DFT results

DD-RSH-CAM predicts that B on Sb's site in Al2SbAs (space group P-4m2) (an ordered alloy) has a distance from the B atom to its nearest neighbour, Al (charge 0) of 2.14 Å, a displacement of the B atom from the lattice site (charge 0) of 0.14 Å, a distance from the B atom to its nearest neighbour, Al (charge -1) of 2.13 Å, a displacement of the B atom from the lattice site (charge -1) of 0.09 Å, a distance from the B atom to its nearest neighbour, Al (charge -2) of 2.09 Å and a displacement of the B atom from the lattice site (charge -2) of 0.01 Å.